At the transition-state theory on r2SCAN+rVV10 level, the reaction O-H* + SiH3Me → O-SiH2Me* + H2 (SiH3Me = methylsilane) on non-crystalline Al2O3 with 7.2 surface OH groups per square nanometer (1.11 nm² surface unit cell, gas-phase pressure of 10 Pa) (remark: this method missed its lab check on sticking probabilities; a higher saddle may lie on the way; includes a surface proton's move; one patch of a glass that a learned potential made; other bonds change too; the slab has a lower form) shows an Ea(from adsorbed state, 250 °C) in the Arrhenius rate law of 0.60 eV, a log10 of the pre-exponential factor for the reaction from the adsorbed state in s⁻¹ at 250 °C of 10.5 and a log10[k(250 °C)/s⁻¹] for the adsorbed precursor state reacting of 4.7.

At the transition-state theory on r2SCAN+rVV10 level, the reaction MoOF4 → MoOF3* + F* at a full inhibitor layer of butanethiol (bound by BuSH → C4H9S* + ½ H2; 5.9 per nm²) on pristine Mo(110) (1.54 nm² surface unit cell, gas-phase pressure of 10 Pa) (remark: not checked against measurements; from a constrained structure, not a true saddle; the adsorbed precursor is ionized, so this holds only at about one per cell; the inhibitors move aside, over an unknown barrier; the top may be a constrained point on the way into the layer; with estimated vibrations) shows an Ea(from adsorbed state, 400 °C) in the Arrhenius rate law of 1.47 eV, a log10 of the pre-exponential factor for the reaction from the adsorbed state in s⁻¹ at 400 °C of 12.2, a log10[k(400 °C)/s⁻¹] for the adsorbed precursor state reacting of 1.2 and a log₁₀ of the forward reaction rate per surface site (s⁻¹) at 400 °C, back reaction ignored of -2.1.

According to transition-state theory on optB88-vdW//r2SCAN+rVV10, the reaction Hf(NMe2)4 → C8H23HfN4* + H* (by C-H scission; Hf(NMe2)4 = tetrakis(dimethylamido)hafnium) at a full inhibitor layer of pivalic acid (bound by tBuCOOH → C5H9O2* + ½ H2; 3.8 per nm²), less one molecule per cell, on bare Ru(0001) (1.57 nm² cell, gas at 10 Pa) (remark: not checked against measurements; the inhibitors move aside, over an unknown barrier; with estimated vibrations) has an Ea(from adsorbed state, 250 °C) in the Arrhenius rate law of 0.65 eV, a log10[k(250 °C)/s⁻¹] for the adsorbed precursor state reacting of 2.3, a log10 of the rate constant of the reverse reaction in s⁻¹ at 250 °C of 10.9 and a log10 of the fraction of impinging molecules that react at 250 °C of -5.6.

At the transition-state theory on HSE06-D3(BJ)//r2SCAN+rVV10 level, the reaction O-H* + SiH(NMe2)3 → O-SiH(NMe2)2* + HNMe2 (SiH(NMe2)3 = tris(dimethylamino)silane) at a full inhibitor layer of (dimethylamino)trimethylsilane (bound by SiMe3(NMe2) + H* → SiC3H9* + C2H7N; 2.8 per nm²) on non-crystalline SiO2 with 4.1 surface OH groups per square nanometer (1.45 nm² surface unit cell, gas-phase pressure of 10 Pa) (remark: not checked against measurements; a higher saddle may lie on the way; an unconfirmed saddle; one patch of a glass that a learned potential made; the slab has a lower form; with estimated vibrations) shows an Ea(from adsorbed state, 250 °C) in the Arrhenius rate law of 2.37 eV, a log10[k(250 °C)/s⁻¹] for the adsorbed precursor state reacting of -11.9 and a log10 of the fraction of impinging molecules that react at 250 °C of -24.9.

At the transition-state theory on optB88-vdW//r2SCAN+rVV10 level, the reaction HfCl4 → HfCl3* + Cl* at a full inhibitor layer of 3-hexyne (bound by hexyne → C6H9* + H*; 2.6 per nm²), less one molecule per cell, on bare C54-TiSi2(001) (1.57 nm² cell, gas at 10 Pa) (remark: not checked against measurements; from a constrained structure, not a true saddle; the slab has a lower form; with estimated vibrations) shows an Ea(from adsorbed state, 250 °C) in the Arrhenius rate law of 0.95 eV, a log10[k(250 °C)/s⁻¹] for the adsorbed precursor state reacting of 4.0, a log10 of the rate constant of the reverse reaction in s⁻¹ at 250 °C of 8.6 and a log₁₀ of the forward reaction rate per surface site (s⁻¹) at 250 °C, back reaction ignored of 3.7.

According to transition-state theory on rev-vdW-DF2//r2SCAN+rVV10, the reaction Ru(tmm)(CO)3 → Ru(tmm)(CO)2* + CO (Ru(tmm)(CO)3 = tricarbonyl(trimethylenemethane)ruthenium) on β-Si3N4(0001) with 6.0 OH and 6.0 NH per nm² (1.50 nm² cell, gas at 10 Pa) (remark: this method missed its lab check on sticking probabilities; the slab has a lower form; with estimated vibrations) has an Ea(from adsorbed state, 250 °C) in the Arrhenius rate law of 1.71 eV, a log10[k(250 °C)/s⁻¹] for the adsorbed precursor state reacting of -3.2, a log10 of the rate constant of the reverse reaction in s⁻¹ at 250 °C of 8.2 and a log10 of the fraction of impinging molecules that react at 250 °C of -16.7.

At the transition-state theory on rev-vdW-DF2//r2SCAN+rVV10 level, the reaction O-H* + HfCp(NMe2)3 → O-Hf(C5H5)(NMe2)2* + HNMe2 (HfCp(NMe2)3 = (cyclopentadienyl)tris(dimethylamido)hafnium) at a full inhibitor layer of acetylacetone (enol) (bound by Hacac + OH* → C5H7O2* + H2O; 3.3 per nm²), less one molecule per cell, on non-crystalline HfO2 with 6.7 surface OH groups per square nanometer (1.19 nm² surface unit cell, gas-phase pressure of 10 Pa) (remark: not checked against measurements; a surface atom is drawn up, over an unknown barrier; an unconfirmed saddle; one patch of a glass that a learned potential made; with estimated vibrations) shows an Ea(from adsorbed state, 250 °C) in the Arrhenius rate law of 1.45 eV, a log10[k(250 °C)/s⁻¹] for the adsorbed precursor state reacting of -3.4, a log10 of the rate constant of the reverse reaction in s⁻¹ at 250 °C of 11.5 and a log10 of the fraction of impinging molecules that react at 250 °C of -17.4.

According to transition-state theory on r2SCAN+rVV10, the reaction OH* + BuSH → SBu* + H2O (BuSH = butanethiol) on Si(100)-2×1 fully covered by H–Si–Si–OH dimers with the same orientation along the row (1.18 nm² surface unit cell, gas-phase pressure of 10 Pa) (remark: this method missed its lab check on sticking probabilities) has an Ea(from adsorbed state, 250 °C) in the Arrhenius rate law of 1.08 eV, a log10 of the pre-exponential factor for the reaction from the adsorbed state in s⁻¹ at 250 °C of 11.9, a log10[k(250 °C)/s⁻¹] for the adsorbed precursor state reacting of 1.5, a log10 of the rate constant of the reverse reaction in s⁻¹ at 250 °C of 2.4 and a log10 of the fraction of impinging molecules that react at 250 °C of -11.1.

At the transition-state theory on r2SCAN+rVV10 level, the reaction [C6H5S]* + Ru(tmm)(CO)3 → [C6H5S]Ru(tmm)(CO)2* + CO (Ru(tmm)(CO)3 = tricarbonyl(trimethylenemethane)ruthenium) at a full inhibitor layer of benzenethiol (bound by PhSH → C6H5S* + ½ H2; 2.8 per nm²) on bare (100) face of TiN (1.78 nm² surface unit cell, gas-phase pressure of 10 Pa) (remark: not checked against measurements; a higher saddle may lie on the way; a spectator ligand has slipped on or left its metal; an unconfirmed saddle; its electronic state is in doubt; with estimated vibrations) shows an Ea(from adsorbed state, 250 °C) in the Arrhenius rate law of 1.43 eV, a log10 of the pre-exponential factor for the reaction from the adsorbed state in s⁻¹ at 250 °C of 11.3 and a log10[k(250 °C)/s⁻¹] for the adsorbed precursor state reacting of -2.5.

At the transition-state theory on HSE06-D3(BJ)//r2SCAN+rVV10 level, the reaction OH* + aniline → NHPh* + H2O on hydroxylated hexagonal La2O3(0001), with 10.0 OH per nm² (1.20 nm² cell, gas at 10 Pa) (remark: r2SCAN+rVV10 missed its lab check on sticking probabilities; includes a rearrangement of the surface; the slab has a lower form; the surface has many forms, and lower ones may exist) shows an Ea(from adsorbed state, 250 °C) in the Arrhenius rate law of 0.25 eV and a log10[k(250 °C)/s⁻¹] for the adsorbed precursor state reacting of 10.2.

According to transition-state theory on rev-vdW-DF2//r2SCAN+rVV10, the reaction HfCl4 → HfCl3* + Cl* at a full inhibitor layer of 1,3-dimethylimidazol-2-ylidene (bound by IMe → C5H7N2* + ½ H2; 3.4 per nm²), less one molecule per cell, on pristine Cu(111) (1.48 nm² surface unit cell, gas-phase pressure of 10 Pa) (remark: not checked against measurements; the inhibitors move aside, over an unknown barrier; with estimated vibrations) has an Ea(from adsorbed state, 250 °C) in the Arrhenius rate law of 0.45 eV, a log10[k(250 °C)/s⁻¹] for the adsorbed precursor state reacting of 8.8, a log10 of the rate constant of the reverse reaction in s⁻¹ at 250 °C of 8.5 and a log₁₀ of the forward reaction rate per surface site (s⁻¹) at 250 °C, back reaction ignored of 2.6.

According to transition-state theory on optB88-vdW//r2SCAN+rVV10, the reaction C5H7O2* + H2O → Hacac + OH* at a full inhibitor layer of acetylacetone (enol) (bound by Hacac + OH* → C5H7O2* + H2O; 3.1 per nm²) on non-crystalline Ta2O5 with 4.7 surface OH groups per square nanometer (1.27 nm² surface unit cell, gas-phase pressure of 10 Pa) (remark: r2SCAN+rVV10 missed its lab check on layers' densities and losses; one patch of a glass that a learned potential made; the slab has a lower form; the top comes before the co-reactant splits; with estimated vibrations) has an Ea(from adsorbed state, 250 °C) in the Arrhenius rate law of 0.46 eV, a log10[k(250 °C)/s⁻¹] for the adsorbed precursor state reacting of 7.6, a log10 of the rate constant of the reverse reaction in s⁻¹ at 250 °C of 9.8 and a log10 of the fraction of impinging molecules that react at 250 °C of -8.0.

At the transition-state theory on rev-vdW-DF2//r2SCAN+rVV10 level, the reaction H2 → H* + H* on W(110), with half a layer of O in threefold hollows (2×1) (1.13 nm² cell, gas at 10 Pa) (remark: r2SCAN+rVV10 missed its lab check on barriers; the saddle may be that of another motion; with estimated vibrations) shows an Ea(from adsorbed state, 250 °C) in the Arrhenius rate law of 0.11 eV, a log10[k(250 °C)/s⁻¹] for the adsorbed precursor state reacting of 9.4, a log10 of the rate constant of the reverse reaction in s⁻¹ at 250 °C of 4.7 and a log10 of the fraction of impinging molecules that react at 250 °C of -2.4.

At the transition-state theory on r2SCAN+rVV10 level, the reaction OH* + BuSH → SBu* + H2O (BuSH = butanethiol) on Si0.5Ge0.5(100), with OH on each dimer's Si and H on its Ge, on alternate sides of the row (1.22 nm² surface unit cell, gas-phase pressure of 10 Pa) (remark: this method missed its lab check on sticking probabilities; one random arrangement of the alloy; with estimated vibrations) shows an Ea(from adsorbed state, 250 °C) in the Arrhenius rate law of 1.34 eV, a log10 of the pre-exponential factor for the reaction from the adsorbed state in s⁻¹ at 250 °C of 11.6, a log10[k(250 °C)/s⁻¹] for the adsorbed precursor state reacting of -1.4, a log10 of the rate constant of the reverse reaction in s⁻¹ at 250 °C of 1.2 and a log10 of the fraction of impinging molecules that react at 250 °C of -13.1.

At the transition-state theory on HSE06-D3(BJ)//r2SCAN+rVV10 level, the reaction OH* + Hacac → acac* + H2O (Hacac = acetylacetone (enol)) on Cu2O(100) model of the Cu native oxide, with 5.6 bridging OH sites per nm² (1.43 nm² surface unit cell, gas-phase pressure of 10 Pa) (remark: r2SCAN+rVV10 missed its lab check on sticking probabilities) shows an Ea(from adsorbed state, 250 °C) in the Arrhenius rate law of 1.04 eV, a log10[k(250 °C)/s⁻¹] for the adsorbed precursor state reacting of 3.1, a log10 of the rate constant of the reverse reaction in s⁻¹ at 250 °C of 9.5 and a log10 of the fraction of impinging molecules that react at 250 °C of -6.8.

According to transition-state theory on rev-vdW-DF2//r2SCAN+rVV10, the reaction O-H* + Si(nPr)(OMe)3 → O-Si(nPr)(OMe)2* + MeOH (Si(nPr)(OMe)3 = trimethoxy(propyl)silane) on hydroxylated monoclinic ZrO2(-111) facet bearing 4.5 bridging OH groups per square nanometer (1.33 nm² surface unit cell, gas-phase pressure of 10 Pa) (remark: this method missed its lab check on sticking probabilities; includes a rearrangement of the surface) has an Ea(from adsorbed state, 250 °C) in the Arrhenius rate law of 0.44 eV and a log10[k(250 °C)/s⁻¹] for the adsorbed precursor state reacting of 9.0.